DFT results

ωB97M-V/SMD//B3LYP-D4 predicts that H3O⁺-mediated Si–O bond hydrolysis in Si(OSiH3)2F–OSiH3 (SiO2 cluster model) in aqueous solution (extra explicit waters: 3, etchant: 1 M, mechanism: associative) (remark: this method missed its lab check; probably too high, as the hydronium must stay beside the bond) has an Eel(INT1, adduct) − Eel(separated reactants) of -6.2 kJ mol⁻¹, an electronic energy of the transition state involving 2 hydrogen transfers (TS2) referenced to the infinitely separated reactants of 23.3 kJ mol⁻¹, an Eel(INT2, adduct) − Eel(separated reactants) of 0.7 kJ mol⁻¹ and an electronic energy of the adduct (third intermediate) referenced to the infinitely separated reactants of 1.3 kJ mol⁻¹.
ωB97M-V/SMD//B3LYP-D4 gives Si-C scission of SiF3-C6H5 by OH⁻ in water, modelling a low-k film before or after plasma exposure (extra explicit waters: 3, etchant: 1 M, mechanism: associative) (remark: this method missed its lab check) an Eel(INT1, adduct) − Eel(separated reactants) of -145.1 kJ mol⁻¹, a TS2 electronic energy referenced to the free reactants (Si-O bond-forming step) of -105.7 kJ mol⁻¹, an Eel(INT2, adduct) − Eel(separated reactants) of -112.5 kJ mol⁻¹, a ΔEel(TS3, Si–C cleavage + H transfer) vs. separated reactants of -8.0 kJ mol⁻¹ and an electronic energy change from the isolated reactants to the product complex of -243.6 kJ mol⁻¹.
ωB97M-V/SMD//B3LYP-D4 gives the aqueous cleavage of the Si-O bond of Si(OSiH3)2(CH3)-OSiH3 (a cluster model of a low-k organosilicate) by water (helped by F⁻) (3 further explicit waters, etchant at 1 mol/L, associative path) (remark: this method missed its lab check) an Eel(INT1, adduct) − Eel(separated reactants) of -8.6 kJ mol⁻¹, an electronic energy of the transition state involving 2 hydrogen transfers (TS2) referenced to the infinitely separated reactants of 22.1 kJ mol⁻¹, an Eel(INT2, adduct) − Eel(separated reactants) of 3.0 kJ mol⁻¹ and a ΔEel(TS3, Si–O cleavage + H transfer) vs. separated reactants of 7.1 kJ mol⁻¹.
ωB97M-V/SMD//B3LYP-D4 gives the aqueous cleavage of the Si-O bond of Si(OH)3-OH by HF2⁻ with NH4⁺ (3 further explicit waters, etchant at 1 mol/L, its parts already together, associative path) (remark: this method missed its lab check) an Eel(INT1, adduct) − Eel(separated reactants) of -45.8 kJ mol⁻¹.
ωB97M-V/SMD//B3LYP-D4 gives water-induced Si–O bond scission of Si(OH)F2-OH in aqueous medium (microsolvated by 3 additional waters, in pure water, associative channel) (remark: this method missed its lab check) an Eel(INT1, adduct) − Eel(separated reactants) of -36.3 kJ mol⁻¹, an Eel(TS2, H transfer) − Eel(separated reactants) of -26.4 kJ mol⁻¹, an Eel(INT2, adduct) − Eel(separated reactants) of -36.6 kJ mol⁻¹, a ΔE(TS3, H transfer) relative to isolated reactants of -26.0 kJ mol⁻¹ and an electronic energy of the adduct (third intermediate) referenced to the infinitely separated reactants of -36.3 kJ mol⁻¹.